Calculated properties

Compound	Case	Functional	Remark	net growth per cycle (GPC) of Pt at 100 °C [atoms/nm²]
Pt deposition on an Pt(111) substrate by thermal ALD with sequential exposures to PtF₆ and then H₂O	doses: 10 Pa for 2 s then 100 Pa for 10 s, with 5 s purges	a mean-field microkinetic model on optB88-vdW//rev-vdW-DF2 (worse than guessing on published processes)	this model missed its lab check; saturation is unsure, as dense layers rebuild the surface; self-limited growth, with solid PtO2 favoured	0.46